DFT results

| compound | space group | case | functional | remark | result |
|---|---|---|---|---|---|
| β-cristobalite SiO2 | I-42d | - | PBEsol | - | lowest optical phonon at the zone centre (negative if imaginary) 126.1 cm⁻¹ |
| A15 Cr₃Si | - | ε_biax = -3.6% in the (110) plane | PBEsol | - | lowest optical phonon at the zone centre (negative if imaginary) 218.3 cm⁻¹ |
| ScSF | P4/nmm | - | GAM | - | lowest optical phonon at the zone centre (negative if imaginary) 127.1 cm⁻¹ |
| thallium iridium telluride (TlIrTe₂) | P3̄m1 | - | HSE06 | - | lowest optical phonon at the zone centre (negative if imaginary) 33.44 cm⁻¹ |
| V-Cr-Pt compound VCrPt₄ | Pmmm | +1.5% uniaxial strain parallel to [010] | r2SCAN | doubtful | lowest optical phonon at the zone centre (negative if imaginary) 61.18 cm⁻¹ |
| Mg-Hf-Au compound MgHfAu₂ | Fm3̄m | - | PBEsol | - | lowest optical phonon at the zone centre (negative if imaginary) 71.05 cm⁻¹ |
| indium gallium phosphide (In₂GaP₃) | P3m1 | ε_biax = -0.75% in the (0001) plane | r2SCAN | - | lowest optical phonon at the zone centre (negative if imaginary) 51.30 cm⁻¹; mean lattice thermal conductivity at 300 K 38.80 W/(m K); lattice thermal conductivity across the c axis at 300 K 39.74 W/(m K); lattice thermal conductivity along the c axis at 300 K 36.90 W/(m K); mean lattice thermal conductivity at 300 K with a single isotope of each element 39.52 W/(m K) |
| Nb-Ni-Ir-Pt compound NbNiIrPt | Pmmm | - | HSE06 | - | lowest optical phonon at the zone centre (negative if imaginary) 76.54 cm⁻¹ |
| V4Cu2CN | P-3m1 | - | PBEsol | - | lowest optical phonon at the zone centre (negative if imaginary) 68.18 cm⁻¹; resistivity from phonons at 300 K (in the basal plane) 47.81 μΩ cm; resistivity from phonons at 300 K (along c) 32.17 μΩ cm; electron-phonon coupling constant λ 0.569; electrons' mean free path at 300 K 2.797 nm |
| ordered MgS₀.₂₅Te₀.₇₅ | Cm | ε_biax = -1% in the (001) plane | PBEsol | - | lowest optical phonon at the zone centre (negative if imaginary) 37.32 cm⁻¹; mean electronic relative permittivity 5.404; long-wavelength refractive index (mean over directions) 2.325 |
| ordered Zr₀.₅Ti₀.₅Zn₂ | F4̄3m | ε_biax = +0.75% in the (001) plane | PET-OMat-S (machine-learned potential) | - | lowest optical phonon at the zone centre (negative if imaginary) 96.48 cm⁻¹ |
| Ca2Rh3Ni | R-3m | +2% uniaxial strain along [1-100] | PBEsol | - | lowest optical phonon at the zone centre (negative if imaginary) 102.3 cm⁻¹ |
| Hf-Rh-Cu compound Hf₂RhCu₃ | P4mm | pressurized to 16 GPa | HSE06 | - | lowest optical phonon at the zone centre (negative if imaginary) 88.00 cm⁻¹ |
| In₂Al₂AsBi₃ | P3m1 | constrained to the In₂Al₂AsSb₃ lattice | r2SCAN | - | lowest optical phonon at the zone centre (negative if imaginary) 16.94 cm⁻¹ |
| LaLuSi₂O₇ | C2 | - | PBEsol | - | lowest optical phonon at the zone centre (negative if imaginary) 60.71 cm⁻¹; mean electronic relative permittivity 3.420; long-wavelength refractive index (mean over directions) 1.849 |
| hexagonal Mn₃Ge | P6₃/mmc | -2.25% [0001] uniaxial strain, lateral dimensions fixed | PBEsol | - | lowest optical phonon at the zone centre (negative if imaginary) 129.6 cm⁻¹ |